{"compound": "Ag2InGaSe4", "space_group": "I-4", "system": "(100) surface, 9.0 Å film", "method": "PET-OMat-S+D3(BJ) (machine-learned potential)", "surface energy σ [J/m2]": 0.73}
{"compound": "SrCuSb(11-20) surface", "space_group": "#194", "system": "thickness t = 6.7 Å", "method": "PET-OMAD-S (machine-learned potential)", "surface energy σ [J/m2]": 0.88}